Calculated properties

At the r2SCAN+rVV10 level, a free-standing (100) film of 4 cation layers cut from polar orthorhombic (Pca21) HfO2 (polar axis c, with 2 H2O taken up on each face per 25 Å² cell) (remark: not checked against measurements) shows a spacing between cation layers 1 and 2 (counted from the surface, mean of both faces) of 2.617 Å and a spacing between cation layers 2 and 3 (counted from the surface, mean of both faces) of 2.609 Å.